Calculated properties

HSE run on BaN6 (barium azide) (P21/m, No. 11) finished: average distance d_avg from Ba to the 9 nearest atoms = 2.938 Å